Calculated properties

formula	symmetry	system	method	result	measured
delta-MoN	P63mc	-	TPSS	calculated electronic band gap 0.00 eV	band gap = 0 eV (hexagonal, ordered, a metal, no gap)
Zn₄GeSiO₈	No. 82	-0.75% uniaxial strain along [001]	GLLB-SC	calculated minimum direct band gap 4.740 eV	-